DFT results

tetragonal ordered Ga₀.₂Al₀.₈N (No. 87), under an applied pressure of 4 GPa | DFT (r2SCAN) | unit-cell parameter a: 6.415 Å | unit-cell parameter c: 4.054 Å | ρ: 4.930 g/cm^3 | mean nearest-neighbour distance: 2.000 Å | shortest center-to-vertex distance in the Ga coordination polyhedron: 2.027 Å | longest Ga–X distance (X = first-shell neighbor): 2.072 Å
rhombohedral Co₅Al₂ (No. 166) | hybrid DFT (HSE06) (remark: doubtful) | mean atomic volume: 12 Å^3/atom
cubic HfPdGe (No. 216) | DFT (PBEsol) | mean atomic volume: 19 Å^3/atom
rhombohedral KNaLiSb (No. 160) | TPSS (remark: doubtful: it includes the strain energy of another functional's geometry) | formation energy per atom: -0.5 eV atom⁻¹
monoclinic Hf₂SnSSe₅ (No. 8), ε_[010] = +2%, uniaxial | PET-OMat-S+D3(BJ) (machine-learned potential) | E(ε) − E(0): 2.773 meV/atom | uniaxial stress (tension positive): 1.796 GPa
BiSbAlS4I (Cm) | rVV10 | hole effective mass (harmonic mean over directions): 0.791 m₀ | G_H: 18.55 GPa | E_VRH: 46.38 GPa | Poisson's ratio (Voigt–Reuss–Hill average): 0.250
Hg3In3AsP2Se3 (Cm) | hybrid DFT (HSE06) | calculated band gap E_g: 0.5 eV
orthorhombic Ag₂HgPbS₂Se₂ (No. 42) | DFT (r2SCAN) | density of states within about 0.2 eV of the Fermi energy: 0.124 states/eV per atom